Computed values

AuNbTa3 (No. 2) | r²SCAN | interband ε2 (0.5 eV) 132 | interband ε2 (0.75 eV) 87 | interband ε2 (1 eV) 64 | interband ε2 (1.25 eV) 46 | interband ε2 (1.5 eV) 36 | interband ε2 (2 eV) 23
PrMgSi2 (I41/amd) | r²SCAN | interband ε2 (0.5 eV) 55 | interband ε2 (0.75 eV) 32 | interband ε2 (1 eV) 29 | interband ε2 (1.25 eV) 26 | interband ε2 (1.5 eV) 23 | interband ε2 (2 eV) 22
AlCuY (No. 62) | r²SCAN | interband ε2 (0.5 eV) 55 | interband ε2 (0.75 eV) 45 | interband ε2 (1 eV) 40 | interband ε2 (1.25 eV) 26 | interband ε2 (1.5 eV) 25 | interband ε2 (2 eV) 14
LaNbSn (P4/nmm) | r²SCAN | interband ε2 (3 eV) 14 | interband ε2 (5 eV) 7.9
Ir2Zr3 (No. 164) | r²SCAN | interband ε2 (3 eV) 11 | interband ε2 (5 eV) 16
PdPt4Ag (P4/mmm) | r²SCAN | interband ε2 (3 eV) 11 | interband ε2 (5 eV) 4.4
B4DyNi (No. 139) | r²SCAN | interband ε2 (3 eV) 9.6 | interband ε2 (5 eV) 7.5
Pd2CuAl3 (P4/mmm) | r²SCAN | interband ε2 (0.5 eV) 40 | interband ε2 (0.75 eV) 32 | interband ε2 (1 eV) 19 | interband ε2 (1.25 eV) 15 | interband ε2 (1.5 eV) 11 | interband ε2 (2 eV) 9.6
Sr2Pd3Zn2 (C2/m) | r²SCAN | interband ε2 (3 eV) 7.7 | interband ε2 (5 eV) 3.5
As4O3Sr10 (No. 139) | r2SCAN+rVV10 | interband ε2 (0.5 eV) 23 | interband ε2 (0.75 eV) 11 | interband ε2 (1 eV) 5.8 | interband ε2 (1.25 eV) 2.3 | interband ε2 (1.5 eV) 0.83 | interband ε2 (2 eV) 0.22
Al2Zn7 (No. 162) | r²SCAN | interband ε2 (0.5 eV) 204 | interband ε2 (0.75 eV) 112 | interband ε2 (1 eV) 48 | interband ε2 (1.25 eV) 24 | interband ε2 (1.5 eV) 13 | interband ε2 (2 eV) 8.6
AuNi4Ta (No. 216) | r²SCAN | interband ε2 (3 eV) 20 | interband ε2 (5 eV) 7.8